Calculated properties

Pb₇Se₅Te₂ in C2/m, monoclinic, neutral Te vacancy (V_Te), 42 atoms per supercell by r2SCAN => computed widest gap near the Fermi level 0.454 eV, computed gap between filled and empty levels 0.096 eV
Co5CuAl6 in Cmmm, (010) surface, 12.1 Å film by vdW-DF2 => magnetic moment 0.00 μB/atom
Zn₃Pd₅Sr₄ in P6̄m2, hexagonal, Mg incorporated on the Zn sublattice (Mg_Zn) (site 2 of 2), 1 in every 9 substituted by r2SCAN => density of states within about 0.4 eV of the Fermi level 0.367 states/eV per atom
FeMn₂Ge, thin film exposing the (110) face, ~8 Å thick, outermost Mn replaced by Re by PBEsol (remark: doubtful) => computed band gap 0.00 eV
TlRb₂Br₃ in Immm, orthorhombic, (001) surface, t_film = 21.5 Å by HSE06 => surface energy 0.19 J/m2
wurtz-stannite CdCu₂SiS₄, Pt incorporated on the Si sublattice (Pt_Si), 1 in every 4 substituted by r2SCAN => substitution energy 2.94 eV
Ta₃SrBa₃NaO₁₂ in R3̄m, rhombohedral by r2SCAN+rVV10 => formation energy -3.23 eV/atom
Mn2Al3Si2 in Cm, (010) surface, 6.0 Å film by SevenNet-0 (machine-learned potential) => surface energy 1.36 J/m2